{"formula": "gas-phase conversion of TaF5 to Ta(SiH3)F4 via silylation by Si2H6 with release of SiH3F", "xc": "ωB97M-V//ωB97X-D3(BJ)", "remark": "not checked against measurements", "Gibbs energy of reaction at 400 °C and 1 bar [kJ/mol]": 36.5}